Computed values

| Crystal | Space group | System | Method | Remark | Result | experimental value |
|---|---|---|---|---|---|---|
| willemite-II Si3N4 | I-43d | Al substituting for Si, 8.33% Al | GGA-PBE | - | total spin magnetic moment of the cell 1 μB; maximum atom-resolved spin moment 0.034 μB | - |
| antifluorite K₂O (1 1 0) | - | t_film = 4.5 Å | MACE-MPA-0 (machine-learned potential) | - | surface formation energy 0.3 J/m² | - |
| In₃Ga₂P₂As₃ | R3m, no. 160 | - | SevenNet-l3i5 (machine-learned potential) | - | bulk modulus B 56 GPa | - |
| PtNiGe₂ (1 0 0) | Pmn2₁, no. 31 | t_film = 5.4 Å | optB86b-vdW | doubtful: it includes the strain energy of another functional's geometry | surface formation energy 1.6 J/m² | - |
| SnSb (1 0 0) | I4̄m2, no. 119 | t_film = 6.0 Å | GGA-PBEsol | - | surface formation energy 0.3 J/m² | - |
| RuNiAl₂ | P4/mmm, no. 123 | - | GGA-PBE | - | a-axis lattice constant 3.002 angstrom; cell parameter along the c axis 5.727 angstrom | - |
| Ga₄As₂BrCl | Pm, no. 6 | - | MACE-MPA-0 (machine-learned potential) | doubtful: it relaxed to a cell whose proportions differ from the given one's by over 8% | average volume per atom 30 Å^3/atom | - |
| TaNbRu₆ | P4/mmm, no. 123 | Ir substitutional on Ru (Ir_Ru) (next to 8 Ru and 4 Ta), 1/24 substitution | r2SCAN+rVV10 | - | density of states N(E) averaged over approximately EF ± 0.4 eV 1.055 states/eV per atom | - |
| ferroselite (FeSe₂) | - | (0 1 0) surface, t_film = 17.4 Å | GGA-PBE | doubtful | ionization energy 4.9 eV | - |
| Ni₂CuAg₃ | Amm2, no. 38 | - | GGA-PBE | - | maximum zone-centre phonon frequency ω_max of the modelled cell 213.9 1/cm | - |
| cubic InN | - | Mn substitutional on In (Mn_In), 1/16 substitution | GGA-PBEsol | - | a-axis lattice constant 4.958 angstrom; ⟨dNN⟩ (dopant site, 4-fold coordination) 1.937 angstrom; change in average atomic volume -1.842 % | - |
| Pd₄Se₃O | I4̄2m, no. 121 | - | MACE-MPA-0 (machine-learned potential) | - | enthalpy of formation -0.3 eV atom⁻¹ | - |
| Mg₃Zn₂O₅ | C2/m, no. 12 | neutral O-site vacancy (V_O) (next to 3 Mg and 3 Zn), 30-atom simulation cell, with respect to the elemental phases | GGA-PBEsol | - | formation energy 5.1 eV | - |
| dhcp Al (101̄0) | - | t_film = 12.4 Å | DFT-LDA | doubtful | density of states N(E) averaged over approximately EF ± 0.2 eV 0.363 states/eV per atom | - |
| Mg₂ZnCl₆ | C2/m, no. 12 | nanosheet, thickness 1 layer | r2SCAN+D3(BJ) | - | hole effective mass (harmonic mean over directions) 1.450 m0 | - |
| vacancy-ordered double perovskite Cs₂PbCl₆ (1 1 0) | - | t_film = 15.3 Å | GGA-PBE | - | theoretical minimum vertical band gap 1.355 eV | - |
| Pt₂GeSi (0 1 0) | Pmc2₁, no. 26 | t_film = 6.0 Å | GGA-PBEsol | - | density of states N(E) averaged over approximately EF ± 0.2 eV 0.539 states/eV per atom | - |
| W₂MoN₃ | P6̄m2, no. 187 | Ta substitutional on W (Ta_W), 1/8 substitution | r²SCAN | - | density of states N(E) averaged over approximately EF ± 0.4 eV 0.406 states/eV per atom | - |
| CrTaO4 | Cmmm | - | GGA-PBE | - | elastic Debye temperature θD 553.2 K | - |
| YB2C2 | P4/mbm | La substituting for Y, 1 in 8 | PET-OMAD-S (machine-learned potential) | - | substitution energy 1.1 eV | - |
| ZnSiN₂ | R3m, no. 160 | neutral Si-site vacancy (V_Si), cell size N_atoms = 28 | r²SCAN | doubtful: the moment doesn't fit the electron count, so bands are partly filled on this k-mesh | theoretical largest eigenvalue gap in the neighborhood of the Fermi level 1.609 eV; theoretical occupied-unoccupied gap 0.000 eV | - |
| fluorite CdF₂ (1 1 1) | - | t_film = 15.8 Å | PW91 | - | theoretical energy band gap 3.0 eV | bulk CdF2 (cubic fluorite, Fm-3m): band gap = 8.0 eV |
| Zn₃CdCl₈ | R3̄m, no. 166 | nanosheet, thickness 1 layer | DFT-LDA | - | enthalpy of formation -1.3 eV atom⁻¹ | - |
| AgInSn | Amm2 | (010) surface, 8.7 Å film | r²SCAN | - | theoretical energy band gap 0.0 eV | - |
| alpha-CdIn₂Se₄ | - | - | DFT-LDA | - | enthalpy of formation -0.5 eV atom⁻¹ | - |
| TiSn₂S₆ | C2/m, no. 12 | nanosheet, thickness 1 layer | PBE+D3(BJ) | - | electron band mass 0.77 m0 | - |
| Al₄ZrTiO₁₀ | Amm2, no. 38 | - | rigid-ion Morse (force field) | - | elastic Debye temperature θD 682.4 K | - |
| HfZrTi2O8 | Pmm2 | N substituting for O (site 4 of 8), 1 in 16 | GGA-PBE | - | a-axis lattice constant 3.898 angstrom; b lattice parameter 3.963 angstrom; cell parameter along the c axis 10.24 angstrom; ⟨dNN⟩ (dopant site, 3-fold coordination) 2.152 angstrom; change in average atomic volume 0.967 % | - |
| BP | - | Si substitutional on B (Si_B) in a sheet, 1/16 substitution | optB86b-vdW | doubtful: it includes the strain energy of another functional's geometry | substitution energy 1.7 eV | - |
| Al4PN2As | Amm2 | - | PET-OMat-S (machine-learned potential) | - | enthalpy of formation -0.7 eV atom⁻¹ | - |
| InGaSb2 | P3m1 | (11-20) surface, 6.8 Å film | HSE03 | - | ionization energy 5.2 eV | - |
| Si₃C₂Ge (1 0 0) | I4̄m2, no. 119 | t_film = 6.5 Å | GGA-PBEsol | - | density of states N(E) averaged over approximately EF ± 0.2 eV 0.206 states/eV per atom | - |